DFT results

We ran HSE06 ΔSCF on an O atom (bonded to 1 H at 0.97 Å, 3 Zn at 2.07 to 2.27 Å and 1 In at 2.39 Å; bonded to the added H; 7.0 Å into the amorphous InGaZn4O7 from the interface) at N on O's site with added H (charge +5; spin moment 1 μB; 6.7 Å into the amorphous InGaZn4O7 from the interface) in a stack of amorphous Al$_2$O$_3$ film on amorphous InGaZn$_4$O$_7$ (remark: atoms' shifts narrowly missed their lab check; one small model of the interface; the mean of any spin-split line; includes a wider rearrangement of the stack; an unsure alignment; atoms move off their sites) and found that its O 1s core-level shift (CLS) referenced to the same atom in the defect-free cell is 2.82 eV. We ran DFT-HSE06 on Si on N's site next to Si on N's site in β-Si3N4 (space group P63/m) (in its lowest form at each charge) (remark: the pair may not be bound; not checked against measurements) and found that its formation energy change ΔE$_{form}$ at the VBM for defect charge +2 and a -1.5% hydrostatic change in cell volume is 781 meV, its formation energy change ΔE$_{form}$ at the VBM for defect charge +2 and a +1.5% hydrostatic change in cell volume is -773 meV, its strain-induced shift in formation energy under -2% in-plane biaxial strain on (001), q = +2, E$_F$ = E$_{VBM}$ is 2606 meV, its strain-induced shift in formation energy under +2% in-plane biaxial strain on (001), q = +2, E$_F$ = E$_{VBM}$ is -2730 meV, its formation energy at -1% strain under [100] uniaxial stress relative to the unstrained crystal, charge state +2, energetically most favourable orientation, Fermi level at the valence band maximum is 380 meV and its formation energy at +1% strain under [100] uniaxial stress relative to the unstrained crystal, charge state +2, energetically most favourable orientation, Fermi level at the valence band maximum is -393 meV. We ran DFT-r2SCAN on a threefold-coordinated C atom (Si_3≡C•) near the interface of SiO$_2$ on polar 4H-SiC faces (0.8 Å into the 4H-SiC from interface 2, the C face, (000-1), of 4H-SiC against SiO2, total charge -1, reaction: C-H → bare C + H in a nearby bond) (remark: one path at one site in one model; the bonds that change differ from those named; the same calculation in HSE06 missed its lab check) and found that its energy of the initial state relative to the neutral passivated site alone and an electron at the conduction edge of 4H-SiC is 0.13 eV, its energy of the transition state relative to the neutral passivated site alone and an electron at the conduction edge of 4H-SiC is 2.96 eV and its energy of the final state relative to the neutral passivated site alone and an electron at the conduction edge of 4H-SiC is 0.87 eV. We ran DD-r2SCAN on the V$_{\mathrm{O}}$–Ba$_{\mathrm{Hf}}$ pair in monoclinic hafnium oxide (ground-state configuration in each charge state) (remark: not checked against measurements) and found that its transition level ε(-/2-) measured from the VBM is 5.73 eV, its pressure coefficient of the energy separation from the VBM up to the (-1/-2) level is 22 meV/GPa and its ∂(E$_{CBM}$ − ε(-1/-2))/∂P is -14 meV/GPa. We ran DFT-PBEsol on the band of the Si-O stretch of OH bonded to Si (mixed with the bend of OH bonded to Si; motion of the slab's own bonds; the lower in wavenumber of 2 such; 3 modes per cell) at the reacting site before the step Sn-O-H* + HfCl4 → Sn-O-HfCl3* + HCl (earlier: SnCl4 binds at O-H and loses Cl as HCl, then H2O replaces the grafted group's Cl with OH, releasing HCl (three times)) on α-cristobalite SiO$_2$(101) with a single-silanol density of 4.9 nm⁻² (A$_{cell}$ = 1.6 nm²) (remark: not checked against measurements; rough, from few k-points) and found that its IR intensity per cell summed over both in-plane directions is 470 km/mol. We ran DFT-HSE06 on the H$_{\mathrm{i}}$–B$_{\mathrm{Be}}$ pair in α-beryllium oxide (ground-state configuration in each charge state) (remark: the pair may not be bound; not checked against measurements) and found that its defect level E(+2/0) − E$_v$, hydrostatic strain with ΔV/V₀ = -1.5% is 4.523 eV, its defect level E(+2/0) − E$_v$, hydrostatic strain with ΔV/V₀ = +1.5% is 4.506 eV, its (+2/0) charge transition level above the VBM at -2% biaxial strain in the (001) plane is 4.546 eV, its (+2/0) charge transition level above the VBM at +2% biaxial strain in the (001) plane is 4.366 eV, its ε(+2/0) − E$_{VBM}$ for the lowest-energy orientation under [100] uniaxial stress at -1% strain is 4.506 eV and its ε(+2/0) − E$_{VBM}$ for the lowest-energy orientation under [100] uniaxial stress at +1% strain is 4.474 eV. We ran HSE06 on r2SCAN geometries on In on Ge's site at the 30° Shockley partial in cubic germanium (Ge) (space group #227) (Burgers vector 1/6⟨112⟩, line along ⟨110⟩, glide plane (111), core structure: glide set, with its core atoms paired along the line, one defect per 16.1 Å of line) (remark: the same calculation in r2SCAN missed its lab check in Si; an electronic state is unsure) and found that its defect–dislocation interaction energy, attraction counted as positive, Fermi energy 0.11 eV above the valence band edge is 0.43 eV and its defect–dislocation interaction energy, attraction counted as positive, Fermi energy 0.61 eV above the valence band edge is 0.43 eV. When fluorine interstitial in the subsurface region of ScSi(010) (Sc-terminated) (axes c < a < b, the most weakly bound atom of an adsorbed layer of 10.3 F atoms/nm² (6 per cell), with the others left on the surface, most stable site up to 2.15 Å deep) is calculated with rev-vdW-DF2 (remark: metastable, as a structure with another adatom moved lies lower), the frozen-host frequency of the lowest-lying of the three vibrational modes of the fluorine atom is 151 cm⁻¹, the second lowest of the three F normal-mode frequencies in a rigid host is 160 cm⁻¹ and the vibrational wavenumber of F in the frozen host (highest of its three modes) is 573 cm⁻¹. We ran HSE06 (relaxed in HSE06) + transition-state theory with r2SCAN prefactors on an O vacancy holding one H in amorphous In-Ga-Sn-Zn oxide (In:Ga:Sn:Zn = 2:1:1:2) (mean over sites) (remark: a learned potential made the glass; not checked against measurements) and found that its log10(k/s⁻¹) of the lowest-barrier metal-to-metal H hop at 100 °C, q = +1 is -6.4, its log10(k/s⁻¹) of the lowest-barrier metal-to-metal H hop at 250 °C, q = +1 is -0.6 and its log10(k/s⁻¹) of the lowest-barrier metal-to-metal H hop at 400 °C, q = +1 is 2.6. We ran r2SCAN+rVV10 on P42/nmc tetragonal ZrO$_2$, Sc on 12.5% of cation sites, compensating O vacancies on 3.12% of O sites (epitaxial constraint: polar phase (111), biaxial strain -2%, orientation of lowest energy for this phase, 1 SQS, Zr$_{28}$Sc$_4$O$_{62}$) and found that its ⟨Z*⟩ of Sc is 3.95 e, its ⟨Z*⟩ of Zr is 5.38 e and its ⟨Z*⟩ of O is -2.68 e. When the gas-phase silylation Sc(N(CH3)2)3 + SiH4 → Sc(N(CH3)2)2(SiH3) + HN(CH3)2 is calculated with transition-state theory with Eckart tunneling on PW6B95-D3(BJ)//ωB97X-D3(BJ) (remark: not checked against measurements), the decadic logarithm of the reaction rate constant in cm³ per molecule per second at 100 °C in the high-pressure limit is -19.5, the decadic logarithm of the reaction rate constant in cm³ per molecule per second at 200 °C in the high-pressure limit is -17.5, the decadic logarithm of the reaction rate constant in cm³ per molecule per second at 300 °C in the high-pressure limit is -16.5 and the decadic logarithm of the reaction rate constant in cm³ per molecule per second at 400 °C in the high-pressure limit is -15.8. When Sc$_{\mathrm{Zn}}$ in cubic zinc telluride (ZnTe) (space group #216) (N↑ − N↓ equivalent to 0 μB at q = +1 and 1 μB at q = 0) is calculated with DD-r2SCAN (remark: such barriers missed their lab check, and real ones can be far lower), the classical electron trapping barrier from configuration-coordinate potential energy curves, defect charge +1 before capture is 0.43 eV and the Marcus-theory energy barrier to electron capture, initial charge +1 is 0.41 eV.